DFT results

Within transition-state theory on r2SCAN+rVV10 (no better than guessing on published processes), the initial uptake of bis(cyclopentadienyl)ruthenium after the inhibitor (dimethylamino)trimethylsilane (100 Pa; a full layer wherever it stays) on bare TiN(100) versus amorphous SiO2 with 4.1 OH per nm² (precursor at 10 Pa) (remark: this method missed its lab check on sticking probabilities; first steps on ideal surfaces, not a film's selectivity; one patch of a glass that a learned potential made; the limits are for a further step that takes 1 s or no time; the slab has a lower form; this approach missed its lab check on selectivity; uptake on SiO2 may be too high; uptake on TiN(100) may be too high) is found to have a lower limit of the base-10 logarithm of the rate of uptake on TiN(100) relative to that on SiO<sub>2</sub> at 150 °C of 33.3, a lower limit of the base-10 logarithm of the rate of uptake on TiN(100) relative to that on SiO<sub>2</sub> at 250 °C of 27.2, a log10 of the TiN(100)/SiO<sub>2</sub> uptake rate ratio, upper limit, at 150 °C of 39.3 and a log10 of the TiN(100)/SiO<sub>2</sub> uptake rate ratio, upper limit, at 250 °C of 32.0.